Simulation summary

| Formula | Case | Functional | Remark | Average majority-spin V d-level energy in the conduction band above the valence-band edge [eV] | E_min(V d, majority spin, CB) − E_VBM [eV] | E_top − E_VBM of the majority-spin V d resonance in the conduction band [eV] | Filling of the majority-spin vanadium d level in the conduction band [%] | Localization on V of the majority-spin V d level in the CB [%] |
|---|---|---|---|---|---|---|---|---|
| zinc-blende SiC (3C, F-43m) containing 7.6×10²⁰ V atoms/cm³ in place of 1.56% of the Si atoms | periodic dopant array, charge state q = 0, cell fixed to the undoped r2SCAN lattice, local symmetry -42m, no SOC | LAK on r2SCAN geometries | not checked against measurements; another form is close in energy, and other methods may prefer it | 3.16 | 2.52 | 3.93 | 0.0 | 44 |